DFT results

densified a-SiO₂, one triplet O2 molecule; r2SCAN on r2SCAN+rVV10 geometries (remark: not checked against measurements; the glass is a bond-switching model; the search can miss sites where the gas takes an electron or reacts); solution energy at the lowest site (from the free gas, negative if bound, median over 5 cells) 0.13 eV
carbon-doped oxide (SiCOH) with one CH3 for every three Si (amorphous Si₃₀C₁₀O₅₅H₃₀ model), one NO molecule; PBE0-D3(BJ) on r2SCAN+rVV10 geometries (remark: not checked against measurements; the glass is a bond-switching model; the search can miss sites where the gas takes an electron or reacts; in some cells a lower site may be missing); solution energy at the lowest site (from the free gas, negative if bound, median over 5 cells) -0.24 eV
amorphous silicon nitride with 20 at.% incorporated H (SiN:H, simulated as Si₄₄N₆₂H₂₆), one N2 molecule; r2SCAN+rVV10 (remark: not checked against measurements; the glass is a bond-switching model; for the intact gas, which may also react with the glass); solution energy at the lowest site (from the free gas, negative if bound, median over 5 cells) 0.10 eV; solution energy at the lowest site with zero-point energy (from the free gas, negative if bound, median over 5 cells) 0.15 eV
porous organosilicate glass (SiCOH) with a CH3:Si ratio of 2:3 (Si₂₇C₁₈O₄₅H₅₄ model), one He atom; r2SCAN+rVV10 (remark: not checked against measurements; the glass is a bond-switching model); solution energy at the lowest site (from the free gas, negative if bound, median over 5 cells) -0.03 eV; solution energy at the lowest site with zero-point energy (from the free gas, negative if bound, median over 5 cells) -0.01 eV
hydrogenated amorphous silicon (a-Si:H) containing 10% hydrogen (H₁₂Si₁₀₈ supercell), one H2O molecule; rev-vdW-DF2 on r2SCAN+rVV10 geometries (remark: not checked against measurements; a learned potential made the glass; for the intact gas, which may also react with the glass); solution energy at the lowest site (from the free gas, negative if bound, median over 5 cells) -0.48 eV